First-principles data

We ran ωB97X-D3(BJ) on gaseous LuI2⁺ (singlet, cation of: lutetium diiodide) and found that its center–ligand internuclear distance R(Lu–I) is 2.627 Å and its I–Lu–I angle is 116 deg. We ran LAK + Landauer transport on O on an interstitial site of the asymmetric 53° grain boundary (12,-10,-2,3)/(-4,-6,10,13) of hcp Ru (161 sites prescreened with a machine-learned potential, this one at rank 118 from the most stable, 0.77 solute atoms per square nanometre) (remark: the same calculation in r2SCAN missed its lab check on pure metals' clean boundaries) and found that its additional specific resistance due to the solute is 0.061 fΩ m², its ASR (area-specific resistance) is 0.857 fΩ m², its R̄ for electrons incident from the (12 -10 -2 3) grain is 54.2 %, its R̄ for electrons incident from the (-4 -6 10 13) grain is 61.1 % and its Landauer conductance divided by cross-sectional area is 0.6728 ×10¹⁵ S/m². We ran optB88-vdW//rev-vdW-DF2 on the reaction W((CH3)3CN)2* → W(CH3C(CH2)(CH3)N)((CH3)3CN)* + H* on W(110) (remark: this method puts whole depositions too far uphill; a ligand is bound by another atom than usual) and found that its reaction energy for separately adsorbed reactants and products is -0.46 eV. We ran r2SCAN on an O atom (bonded to 2 In and 2 Ga at 2.03 to 2.12 Å) in amorphous indium gallium oxide with an atomic In:Ga ratio of 1:2 (no defects, quench #2) (remark: such values missed their lab check; a learned potential made the glass) and found that its ¹⁷O quadrupolar coupling constant C_Q is -2.36 MHz and its electric field gradient asymmetry parameter is 0.79. We ran HSE06-D3(BJ)//r²SCAN+rVV10 on the reaction Si2H6(g) + H* → Si2H5* + H2(g) (exchange with a surface group; the molecule's Si atom gives one of its own H atoms to the leaving group, and takes the surface's) at a surface Si atom on Si(111) covered with adsorbed hydrogen (lateral cell size 1.15 nm²) (remark: its k-points omit Γ, so the gap may be too wide) and found that its post-reaction slab LUMO (vs. vacuum, any volatile product removed) is -3.56 eV. We ran r²SCAN+rVV10 on SiH2(NHtBu)2 adsorbed on β-Si3N4(0001) with 6.0 F and 6.0 NH per nm² (not dissociated, surface concentration 0.67E14 cm-2) and found that its surface deformation energy is 0.02 eV, its E(adsorbate in adsorbed geometry) − E(relaxed free adsorbate) is 0.03 eV, its adsorbate-slab interaction energy, excluding deformation energies is -0.76 eV and its nonlocal dispersion contribution to the adsorption energy is -0.51 eV. We ran scalar-relativistic r²SCAN on the palladium–lanthanum neutral-atom pair in isolation (lowest state found, referenced to the free atoms) (remark: not checked against measurements; r2SCAN's free La atom has a configuration that isn't the lowest in CCSD(T)) and found that its interaction energy at a separation of 1.8 Å is 1.164 eV, its interaction energy at a separation of 2 Å is -2.612 eV and its interaction energy at a separation of 2.2 Å is -3.791 eV. When the gas-phase dissociative ionization e⁻ + ZnMe(GeH3) → ZnMe + GeH3⁺ + 2 e⁻ is calculated with r²SCAN-D4//ωB97X-D3(BJ) (remark: not checked against measurements), the thermochemical reaction threshold ΔE(0 K) is 10.95 eV. When one impact of a neutral 5 eV Ar atom on (0001)-oriented graphite (angle to normal: 60°, impact parameters: 1.74 Å and 1.03 Å (two top-layer C atoms), slab temperature: 0 K, time: at max. force on projectile) is calculated with PBEsol on r²SCAN geometries (remark: not checked against measurements; one trajectory, not a mean), the potential energy with respect to the substrate at rest and the projectile at infinite separation is 0.88 eV. We ran r²SCAN+rVV10 on an isolated slab with 6 metal-atom layers built from bulk P42/nmc ZrO₂ in the (101) orientation (indexed on a 3.6 × 3.6 × 5.2 Å cell, bare, doped with 1 Ge for Zr per 45 Å² cell, dopants in the second cation layer) (remark: not checked against measurements) and found that its ⟨ECoN⟩ of Ge is 4.0, its average length of the bonds formed by germanium is 1.802 Å, its average Bader effective charge of Ge is 2.46 e and its mean bond-vector change far from the dopant atoms is 0.04 Å. We ran r²SCAN+rVV10 on the reaction O-H* + MoO2Cl2 → O-MoO2Cl* + HCl at a full inhibitor layer of bis(dimethylamino)dimethylsilane (bound by SiMe2(NMe2)2 + H* → SiC4H12N* + C2H7N; 2.0 per nm²), less one molecule per cell, on amorphous TiO₂ surface with an OH density of 4.1 nm⁻² (slab cell with a surface area of 1.46 nm²) (remark: not checked against measurements; one patch of a glass that a learned potential made) and found that its apparent barrier (transition state vs. separated reactants) is -0.20 eV, its activation energy from the adsorbed state is 0.86 eV, its E_TS(inhibited) − E_TS(uninhibited), each at its best site is 0.67 eV, its adsorbed-product state energy with respect to the isolated reactants is -0.78 eV and its reaction energy including product desorption, relative to the separated reactants is -0.37 eV. When a Ga atom (bonded to 4 O; 3.25 Å from the defect) at interstitial H (charge +1; as a hydroxyl; nearest metals Ga at 2.4 Å, Ga at 2.7 Å, Zn at 2.7 Å, Ga at 2.8 Å and Ga at 3.2 Å) in amorphous InGaZnO₄ is calculated with LAK on r²SCAN geometries (remark: such values missed their lab check; a learned potential made the glass; includes a lasting rearrangement of the glass), the ⁷¹Ga quadrupole coupling C_Q (eQV_zz/h) is 9.5 MHz. When gaseous Ag(hfac)(thf) (hfac: hexafluoroacetylacetonato, thf: tetrahydrofuran) is calculated with PBE0-D3(BJ), the permanent dipole moment is 7.26 D, the HOMO level is -6.97 eV, the computed HOMO–LUMO gap is 5.09 eV, the ZPE correction to the electronic energy is 486.5 kJ mol⁻¹, the S°_298 is 623 J/(mol K) and the harmonic wavenumber of the strongest infrared band is 1185 1/cm. We ran HSE06 ΔSCF on r²SCAN geometries on an Ag-for-Zn substitution complexed with an O vacancy in wurtzite zinc(II) oxide (charge +1, atom: Zn with 3 O at 1.89 to 1.91 Å, 2.3 Å from the defect) (remark: such values missed their lab check, which had only other elements) and found that its ΔE_B(Zn 2p) relative to the perfect crystal is 1.39 eV. When one indium atom on an unsupported, defect-free monolayer of InSe (transition-state structure for through-plane migration across the sheet) is calculated with r²SCAN+rVV10, the energy cost of deforming the sheet is 2.90 eV. When a Si atom (in SiH2; bonded to 2 H, and to 2 O of the surface) of the adsorbed product of the step O-H* + O-SiH2I* → (O)2SiH2* + HI (earlier: SiH2I2 binds at O-H and loses I as HI) on amorphous SiO2 with 4.1 OH per nm² (coverage 0.69 per nm²) is calculated with HSE06 ΔSCF on r²SCAN+rVV10 geometries (remark: not checked against measurements; one small patch, and a learned potential made the glass; the surface is metastable, as it has a lower form; the product may have lower forms), the Si 2p3/2 CLS (reference: Si bonded to 2 H and 2 I in SiH₂I₂ gas) is 0.19 eV. When the reaction Mo(CO)6 → Mo(CO)5* + CO at a full inhibitor layer of methanethiol (bound by MeSH + OH* → CH3S* + H2O; 4.5 per nm²) on amorphous Al2O3 with 7.2 OH per nm² (1.11 nm² cell) is calculated with optB88-vdW//r²SCAN+rVV10 (remark: not checked against measurements; from a constrained structure, not a true saddle; one patch of a glass that a learned potential made; the slab has a lower form), the apparent barrier (transition state vs. separated reactants) is 1.89 eV and the activation energy from the adsorbed state is 2.71 eV. We ran LAK on r²SCAN geometries on an In atom (bonded to 5 O; 2.77 Å from the defect) at an O vacancy holding two H (charge 0; as two H on metals; the missing O was bonded to 4 In; nearest metals In at 2.1 Å, In at 2.2 Å, In at 2.7 Å, In at 3.0 Å and In at 3.5 Å) in amorphous indium zinc oxide with an atomic In:Zn ratio of 2:1 (remark: such values missed their lab check, which had only other elements; a learned potential made the glass; the structure isn't a minimum in HSE06) and found that its QCC C_Q for In-115 is 116 MHz. We ran PBEsol ΔSCF on r²SCAN+rVV10 geometries on a C atom (in CO2; bonded to 2 O, and to Ge of the surface) of reacted CO2 (inserted into a surface Ge-Si bond) on Si₀.₅Ge₀.₅(100) surface with OH bound to the Si atom and H to the Ge atom of each dimer, on alternating sides of the row (surface coverage 0.82 nm⁻²) (remark: not checked against measurements; one random arrangement of the alloy; other products may be lower; less sure, as electrons probably drifted into a level that the hole pulls down) and found that its C 1s binding energy shift relative to C bonded to 2 O in gas-phase CO₂ is -5.50 eV. We ran RPBE on r²SCAN+rVV10 geometries on one Na atom on free-standing monolayer 1H-MoSe2 with a vacancy of one Mo and three of its Se neighbours (cut from the upper face) (remark: the same calculation in r2SCAN+rVV10 missed its lab check) and found that its E_sheet + E_free atom − E_sheet+atom at the most stable site is 1.87 eV, its E_TS − E_free atom for penetration through the sheet is -0.63 eV, its ΔE at the most stable site, relative to an adatom on the defect-free sheet is -1.33 eV and its transition-state energy for passing through the sheet, relative to an adatom on the pristine sheet is -0.08 eV. We ran HSE06 ΔSCF on a C atom (bonded to 1 C at 1.57 Å and 3 Si at 1.92 to 1.95 Å; 1.6 Å from the defect's centre; 1.3 Å into the 4H-SiC from the interface at the Si face (0001) of 4H-SiC) at a C dangling bond (backed by three C, a C on a Si site of the top layer) (charge 0; spin moment 1 μB; 1.1 Å into the 4H-SiC from the interface at the Si face (0001) of 4H-SiC) in a stack of 4H-SiC with SiO₂ films on its polar faces (model 4) (remark: atoms' shifts narrowly missed their lab check; one small model of the interface; the mean of any spin-split line) and found that its ΔE_B(C 1s) relative to the mean E_B inside the 4H-SiC without the defect is 0.87 eV. We ran transition-state theory on optB88-vdW//r²SCAN+rVV10 on the reaction [C5H4N]* + Ru(EtCp)2 → EtCp* + [C5H4N]Ru(EtCp)* (Ru(EtCp)2 = bis(ethylcyclopentadienyl)ruthenium) at a full inhibitor layer of pyridine (bound by pyridine → C5H4N* + ½ H2; 4.7 per nm²) on Cu(111) (clean surface) (1.48 nm² surface unit cell, gas-phase pressure of 10 Pa) (remark: not checked against measurements; from a constrained structure, not a true saddle; with estimated vibrations) and found that its log10[k(250 °C)/s⁻¹] for the adsorbed precursor state reacting is -44.1. When AlHCl(a) → AlH(a) + Cl(a) on NiAl(110)-Al/Ni is calculated with rev-vdW-DF2 (remark: the saddle has no imaginary mode on a rigid slab), the TS Al···Cl distance (bond cleavage) is 3.42 Å, the q_Bader(ads) at the TS is 0.13 e and the ZPE correction to E_a,fwd is -0.02 eV. We ran rev-vdW-DF2 on AlCl on Rh(111) and found that its smallest bond length between Al of the adsorbate and Rh of the surface is 2.46 Å and its Al–Cl bond distance in the adsorbate is 2.10 Å.